Within r2SCAN, tetragonal ordered Hf0.5Ti0.5N (I4_1/amd, #141) is found to have a shear modulus of 178 GPa and a Young's modulus of 439 GPa.
Within r2SCAN, monoclinic LiSc2O3 (C2/m, #12) is found to have a bulk modulus of 151 GPa.
rhombohedral La3SnO6 (R-3, #148) was studied in HSE06, where its calculated least direct gap equals 3.43 eV and its calculated band gap with spin-orbit coupling equals 3.29 eV.
Within r2SCAN, rhombohedral MoZn3Ga3 (R3, #146) (remark: the magnetic order is undecided) is found to have a net magnetic moment of 0.01 μB/atom.